## H₃C-SiH₃ bond activation by insertion of CH(NH₂)
OrbMol (a learned potential, on PBE0 structures) results
insertion barrier: 46.11 kJ/mol
singlet-triplet gap of the attacker: 150.77 kJ/mol